Simulation summary

With DFT-HSE06, we obtain for Rb2CuSbSe4 (space group I-4, tetragonal) an energy of formation of -0.73 eV/atom. Calculations on the (041) surface of HfZn (space group Cmcm) with DFT-PBEsol yield a work function of 4.28 eV. Calculations on LiTl11Sr12Br24Cl12 (space group Cm, monoclinic) with r2SCAN+rVV10 yield an energy of formation of -1.98 eV/atom. With DFT-r2SCAN, we obtain for Ba5Ta6O18 (space group P4/mmm, tetragonal) a density of 8.52 g/cm³, an energy above competing phases of 27 meV/atom, a cohesive energy of 6.95 eV/atom and a states at Fermi level of 0.20 per eV per atom. Calculations on B3PS3 (space group C2221) with DFT-r2SCAN yield a density of 2.84 g/cm³, an energy above competing phases of 90 meV/atom and a cohesive energy of 4.81 eV/atom. With DFT-r2SCAN, we obtain for Cu4Al (space group I4/m, tetragonal) (element: Al) a surface energy of the lowest termination of the easiest face of 1.49 J/m² and a work function of the lowest termination of the easiest face of 4.73 eV. Calculations on CsMoReO7(11-1) (space group Cc, monoclinic) with r2SCAN+U+rVV10 (remark: perhaps lowered by a distortion) yield a surface energy of 0.51 J/m2. Calculations on tricadmium silicate (space group P4/nmm, tetragonal) with DFT-r2SCAN yield a volume of 12.9 Å³/atom.